DFT results

Task: estimate the rVV10 result for VZrS₂Te₂ [P6̄m2].
Answer: ΔEf -0.68 eV atom⁻¹

Q: What does DFT-r2SCAN give for Bi₂P₂Te₃ [R3̄m] (remark: doubtful: it includes the strain energy of another functional's geometry)?
A: The ΔEf is 0.21 eV atom⁻¹.

Task: estimate the PET-OMAD-S (machine-learned potential) result for HfWSiPd [Pmmm].
Answer: ΔEf -0.36 eV atom⁻¹

Task: estimate the DFT-PBEsol result for BaPbZrSnO₆ [Pmm2].
Answer: ΔEf -2.46 eV atom⁻¹

Q: What does rev-vdW-DF2 give for Hf₂PtSe₄Te₂ [P3m1]?
A: The ΔEf is -0.84 eV atom⁻¹.

Task: estimate the DFT-PBE result for Cd₂MgS₂Se [Imm2].
Answer: ΔEf -0.86 eV atom⁻¹

Task: estimate the DFT-PBEsol result for Cd6PAs3 [R-3m].
Answer: ΔEf 0.13 eV atom⁻¹

Q: What does revPBE give for Pd5CoSi2Ge [Amm2] (remark: doubtful: it includes the strain energy of another functional's geometry)?
A: The ΔEf is -0.48 eV atom⁻¹.

Task: estimate the DFT-PBE result for Pd₃ZnO₄ [Pm3̄n].
Answer: ΔEf -0.53 eV atom⁻¹

Q: What does DFT (LDA) give for HfSSe [P3m1]?
A: The ΔEf is -1.60 eV atom⁻¹.

Q: What does DFT-PBEsol give for SnCd₆SeTe₆ [Cm] (remark: doubtful: it includes the strain energy of another functional's geometry)?
A: The ΔEf is -0.27 eV atom⁻¹.

Task: estimate the DFT-PBE result for LuFe₂GeC [Cmcm].
Answer: ΔEf -0.42 eV atom⁻¹